Simulation summary

According to r²SCAN+rVV10, a (001) slab of CsNaF2 in #62 has a surface energy per unit area of 0.3 J m⁻².

At the r²SCAN level, the (001) surface of TaMo2Sb in P4/nmm shows a surface energy per unit area of 0.2 J m⁻².

According to r²SCAN, the (011) surface of Al3F11 in P21/c has a surface energy per unit area of 0.9 J m⁻².

At the r²SCAN level, a (010) slab of RbNaGe2O5 in #14 shows a surface energy per unit area of 0.5 J m⁻².